DFT results

1. V6N2O (space group P-31m): r2SCAN+rVV10 energy of formation -1.2 eV/atom
2. thortveitite (Sc2Si2O7), +1% strain along [001], no Poisson relaxation: DFT-PBEsol lowest optical phonon at the zone centre (negative if imaginary) 137.7 cm⁻¹, mean electronic relative permittivity 3.598, long-wavelength refractive index (mean over directions) 1.897; vs experiment: unstrained Sc2Si2O7 (thortveitite, C2/m): refractive index 1.793 (single crystal, at 589 nm, middle principal value)
3. Al2SiTe (space group I-42d), under +0.75% shear between [001] and [100]: DFT-PBEsol calculated smallest direct gap 0.916 eV
4. V5Al (space group Cmmm): DFT-r2SCAN volume 14 Å³/atom